Calculated properties

crystal & space group & system & functional & remark & a$_{iso}$(⁹¹Zr) [MHz] \\
\hline
baddeleyite (ZrO$_{2}$) & - & $\mathrm{H_{i}}$-$\mathrm{Ca_{Zr}}$ complex, charge 0, spin 1/2, about C1 symmetry, nucleus: Zr with 7 O at 2.07 to 2.23 Å, 3.56 Å from the atom with the most spin, mean of 2 alike & r²SCAN on HSE06 geometries & this charge is never the stable one; the isotropic part is numerically unsure by about 3 MHz; the isotropic part lacks core polarization; in a test radical the isotropic part was over 25% off the all-electron value & 4.37 \\
ordered Hf$_{0.5}$Zr$_{0.5}$O$_{2}$ & #7 & $\mathrm{v_{O}}$-$\mathrm{Sr_{Hf}}$ complex, polar orthorhombic phase, Hf and Zr in alternate (001) planes, charge +1, spin 1/2, on the O site with 2 Hf and 1 Zr at a mean 2.11 Å, about C1 symmetry, nucleus: Zr with 7 O at 2.07 to 2.26 Å, 2.07 Å from the atom with the most spin & HSE & this charge is never the stable one; the isotropic part is numerically unsure by about 3 MHz; the isotropic part lacks core polarization & 6.97 \\